First-principles data

According to DFT (r2SCAN), Ba3LaO4 (C2/m) has an atomic volume of 19.9 Å³ per atom.

According to DFT (r2SCAN), LaCu2As2O4Se2 (C2/m) has an atomic volume of 17.9 Å³ per atom.

At the DFT (r2SCAN) level, Co12Ge4C (P4/mmm) shows an atomic volume of 11.2 Å³ per atom.

According to r2SCAN+rVV10, NpBr4 (P2/c) has an atomic volume of 35.1 Å³ per atom.

According to r2SCAN+rVV10, Na4AgAt5 (R-3m) has an atomic volume of 34.5 Å³ per atom.

At the r2SCAN+rVV10 level, RbYPuBr6 (P-31c) shows an atomic volume of 38.2 Å³ per atom.

According to DFT (r2SCAN), RbDy(SO4)2 (Pnna) has an atomic volume of 13.7 Å³ per atom.

According to DFT (r2SCAN), La5Co2Cu2 (Ima2) has an atomic volume of 25.1 Å³ per atom.

According to r2SCAN+rVV10, Cs2RbAsCl6 (Fm-3m) has an atomic volume of 33.5 Å³ per atom.

According to DFT (r2SCAN), Sr5In5Sn (P-6m2) has an atomic volume of 32.8 Å³ per atom.

At the r2SCAN+rVV10 level, Cs2Th(SH)2S2 (P-1) shows an atomic volume of 28.1 Å³ per atom.

According to r2SCAN+rVV10, IrInH6 (C2) has an atomic volume of 10.2 Å³ per atom.

According to DFT (r2SCAN), Sr3Os2O9 (R-3m) has an atomic volume of 12.6 Å³ per atom.

According to DFT (r2SCAN), Sc2Pt3Si5 (Cmc2_1) has an atomic volume of 15.8 Å³ per atom.

At the DFT (r2SCAN) level, Cu6InO8Cl (Fm-3m) shows an atomic volume of 11.8 Å³ per atom.

At the DFT (r2SCAN) level, Mg14TiCu (Amm2) shows an atomic volume of 21.2 Å³ per atom.

At the DFT (r2SCAN) level, Rb2PtO2 (I4/mmm) shows an atomic volume of 24.0 Å³ per atom.

At the DFT (r2SCAN) level, LiBa2Si3 (Fddd) shows an atomic volume of 27.0 Å³ per atom.

At the DFT (r2SCAN) level, LaPd4Si2 (P4_2/mnm) shows an atomic volume of 17.0 Å³ per atom.

At the DFT (r2SCAN) level, Co13Pt3 (P-6m2) shows an atomic volume of 11.7 Å³ per atom.

At the r2SCAN+rVV10 level, Tl2Ac2PaS6 (C2/m) shows an atomic volume of 31.9 Å³ per atom.

According to DFT (r2SCAN), Nb4Mo3Re (Pmmm) has an atomic volume of 16.6 Å³ per atom.

At the DFT (r2SCAN) level, Ni2CuZn8 (C2/m) shows an atomic volume of 12.8 Å³ per atom.

According to DFT (r2SCAN), YZnGa (Imm2) has an atomic volume of 20.1 Å³ per atom.

At the DFT (r2SCAN) level, Ca2Pt2Cu (C2/c) shows an atomic volume of 20.4 Å³ per atom.

According to DFT (r2SCAN), SmNi2P2 (I4/mmm) has an atomic volume of 14.4 Å³ per atom.

According to DFT (r2SCAN), Y3IrPtIn3 (P-6) has an atomic volume of 23.1 Å³ per atom.

At the DFT (r2SCAN) level, La2Ir3AuGa4 (P-4m2) shows an atomic volume of 19.3 Å³ per atom.

According to DFT (r2SCAN), ScAgGa (P-6m2) has an atomic volume of 18.4 Å³ per atom.

At the DFT (r2SCAN) level, NiCu4Al5 (C2/m) shows an atomic volume of 13.4 Å³ per atom.

According to DFT (r2SCAN), CsNiHfS3 (Cmcm) has an atomic volume of 23.4 Å³ per atom.

At the DFT (r2SCAN) level, ZnGa4Al7 (P-3m1) shows an atomic volume of 16.2 Å³ per atom.